Within PBEsol on HSE06 geometries, Be on Al's site next to Li on Al's site in wurtzite AlN in P63mc (charge -1, spin 1, about C1 symmetry, nucleus: Al with 4 N at 1.85 to 1.92 Å, 3.09 Å from the atom with the most spin) (remark: the isotropic part lacks core polarization) is found to have an isotropic hyperfine parameter a for ²⁷Al of -9.17 MHz and a ²⁷Al anisotropic hyperfine constant b (A∥ = a + 2b) of 0.38 MHz.
Within DD-PBE0 on HSE06 geometries, N_O-V_Al in theta-aluminium oxide (charge -2, spin 1, on the Al site with 4 O at a mean 1.77 Å and the O site with 3 Al at a mean 1.83 Å, about Cs symmetry, nucleus: Al with 6 O at 1.81 to 2.08 Å, part of the defect, 6.33 Å from the atom with the most spin) (remark: the isotropic part lacks core polarization) is found to have an isotropic hyperfine parameter a for ²⁷Al of 0.00 MHz and a ²⁷Al anisotropic hyperfine constant b (A∥ = a + 2b) of 0.07 MHz.